Calculated properties

Task: estimate the r²SCAN+rVV10 shifted to the HSE06 gap result for C9H10BrNO (Cc).
Answer: direct absorption onset at α = 1 μm⁻¹ 4.11 eV, theoretical offset of the absorption onset above the band gap 0.01 eV, direct absorption onset at α = 10 μm⁻¹ 4.19 eV, absorption coefficient at 589 nm from direct transitions 0.00 per μm and theoretical maximum power conversion efficiency of a 0.5 μm thick solar cell from direct absorption 0.0 %

Q: What does r²SCAN+rVV10 give for Cs2Li2GeCl6 (C2/m)?
A: The first-neighbor distance r(Li–Cl) is 2.23 Å, the first-neighbor distance r(Ge–Cl) is 2.65 Å and the first-neighbor distance r(Cs–Cl) is 3.48 Å.